Simulation summary

crystal & space group & method & energy spacing of the two uppermost valence bands [eV] \\
\hline
AgSbOS & Pbcm & r²SCAN & 0.00 \\
strontium titanium trioxide (SrTiO3) & P6_3/mmc & r²SCAN & 0.00 \\
antimony thiophosphate (SbPS4) & P2_1/m & r²SCAN+rVV10 & 0.00 \\
SrHfSi2O7 & P21/c & r²SCAN & 0.01 \\
BaSrSi4 (barium strontium silicide) & Pnma & r²SCAN & 0.02 \\
Na2ZrSe2S & C2/m & r²SCAN & 0.03 \\
Ba6OSe3S2 & C2/m & r²SCAN+rVV10 & 0.00 \\
SrCeAsP & R3m & r²SCAN+rVV10 & 0.00 \\
K2LiTbCl6 (potassium lithium terbium chloride) & P2_1/c & r²SCAN+rVV10 & 0.00 \\
Na2SnGeO4 & Pmn21 & r²SCAN & 0.00 \\
dibismuth tritelluride (Bi2Te3) & P-3m1 & r²SCAN+rVV10 & 0.30 \\
Cs2TlYF6 (cesium thallium yttrium fluoride) & Fm-3m & r²SCAN & 2.18 \\
LaP5 & P21/m & r²SCAN & 0.31 \\
C22H16F6N4O8S2U & P-1 & r²SCAN+rVV10 & 0.23 \\
Ba3SrGe2 & Ibam & r²SCAN & 0.00 \\
FrRb4F5 (francium rubidium fluoride) & C2/m & r²SCAN & 0.00 \\
SrCaTe4 (strontium calcium telluride) & P4/nbm & r²SCAN+rVV10 & 0.40 \\
HgH4TeO6 & Pna21 & r²SCAN+rVV10 & 0.00 \\
zirconium selenite (Zr(SeO3)2) & P2_1/c & r²SCAN & 0.03 \\
CaBe2(PO4)2 & P21/c & r²SCAN & 0.00 \\
Nb2NiOsSn2 & I-42d & r²SCAN & 0.45 \\
stillwellite-type barium borophosphate & - & r²SCAN & 0.36 \\
scandium orthoniobate (ScNbO4) & C2/c & r²SCAN & 0.10 \\
Na2LiGaP2 (sodium lithium gallium phosphide) & Cmce & r²SCAN & 0.06 \\